Calculated properties

PBEsol predicts that Mg$_2$Pt$_3$O$_8$ (R$\bar{3}$m, no. 166) (+1% (10$\bar{1}$0) biaxial strain) has a cell length c of 14.66 Å, a crystal density of 8.205 g/cm3, a mean NN distance of 2.036 Å, a shortest O–X distance (X in the first shell) of 2.002 Å, a distance from O to its farthest first-shell neighbor of 2.234 Å and a lattice strain Δd/d$_0$ of the (10$\bar{1}$0) planes of -0.744 %.
PBE gives Ta4VC5 (I4/mmm) (+2% uniaxial strain along [100]) a cell length c of 22.05 Å, a crystal density of 12.61 g/cm3, a mean NN distance of 2.173 Å, a shortest V–X distance (X in the first shell) of 2.139 Å, a distance from V to its farthest first-shell neighbor of 2.233 Å and an average lateral strain of -0.463 %.
PBE predicts that NaLiI$_6$O$_{16}$ (P$\bar{4}$, no. 81) (+0.8% (100) biaxial strain) has a cell length c of 6.078 Å.
r²SCAN gives Sc$_3$GaO$_6$ (R3, no. 146) (+3% (11$\bar{2}$0) biaxial strain) a cell length c of 14.49 Å, a crystal density of 4.297 g/cm3, a mean NN distance of 2.022 Å, a shortest Sc–X distance (X in the first shell) of 2.041 Å, a distance from Sc to its farthest first-shell neighbor of 2.272 Å and a lattice strain Δd/d$_0$ of the (11$\bar{2}$0) planes of -2.632 %.
PBEsol gives ordered Sn$_{0.5}$Ge$_{0.5}$Te (R$\bar{3}$m, no. 166) (+2% strain applied along the [11$\bar{2}$0] axis) a cell length c of 21.02 Å, a crystal density of 6.490 g/cm3, a mean NN distance of 3.012 Å, a shortest Sn–X distance (X in the first shell) of 3.125 Å, a distance from Sn to its farthest first-shell neighbor of 3.136 Å and an average lateral strain of -0.602 %.
PBE predicts that TiMo$_5$ (P4/mmm, no. 123) (+1% strain applied along the [100] axis) has a cell length c of 9.494 Å, a crystal density of 9.192 g/cm3, a mean NN distance of 2.730 Å, a shortest Mo–X distance (X in the first shell) of 2.717 Å, a distance from Mo to its farthest first-shell neighbor of 2.764 Å and an average lateral strain of -0.278 %.
PBEsol predicts that CrNbS$_2$O$_{10}$ (P4, no. 75) (+1% strain applied along the [100] axis) has a cell length c of 3.820 Å, a crystal density of 3.829 g/cm3, a mean NN distance of 1.580 Å, a shortest Nb–X distance (X in the first shell) of 1.901 Å, a distance from Nb to its farthest first-shell neighbor of 2.041 Å and an average lateral strain of -0.020 %.
PBE gives Ba$_2$ZrNbO$_6$ (P4/mmm, no. 123) (-2% strain applied along the [100] axis) a cell length c of 8.401 Å, a crystal density of 6.397 g/cm3, a mean NN distance of 2.231 Å, a shortest O–X distance (X in the first shell) of 2.045 Å, a distance from O to its farthest first-shell neighbor of 2.149 Å and an average lateral strain of 0.470 %.
PBEsol gives LaYAl$_2$O$_6$ (I$\bar{4}$2m, no. 121) (+0.8% strain applied along the [100] axis) a cell length c of 7.519 Å, a crystal density of 5.994 g/cm3, a mean NN distance of 1.992 Å, a shortest Y–X distance (X in the first shell) of 2.328 Å, a distance from Y to its farthest first-shell neighbor of 2.650 Å and an average lateral strain of -0.174 %.
PBE+D3(BJ) predicts that In$_2$S$_3$ (R$\bar{3}$m, no. 166) (+2% strain applied along the [1$\bar{1}$00] axis) has a cell length c of 26.21 Å, a crystal density of 4.862 g/cm3, a mean NN distance of 2.581 Å, a shortest In–X distance (X in the first shell) of 2.524 Å, a distance from In to its farthest first-shell neighbor of 2.888 Å and an average lateral strain of -0.618 %. Measurements on unstrained In2S3 (β, I41/amd) find a density of 4.63 g/cm³ (300 K).
PBE predicts that CdZnO2 (P-4m2) (-1% biaxial strain in the (100) plane) has a cell length c of 4.918 Å, a crystal density of 6.038 g/cm3, a mean NN distance of 2.062 Å, a shortest Cd–X distance (X in the first shell) of 2.213 Å, a distance from Cd to its farthest first-shell neighbor of 2.215 Å and a lattice strain Δd/d$_0$ of the (100) planes of 1.071 %.
PBE+D3(BJ) gives W2SSe3 (P-6m2) (-3% uniaxial strain along [11-20]) a cell length c of 25.37 Å, a crystal density of 9.357 g/cm3, a mean NN distance of 2.480 Å, a shortest S–X distance (X in the first shell) of 2.404 Å, a distance from S to its farthest first-shell neighbor of 2.426 Å and an average lateral strain of 0.468 %.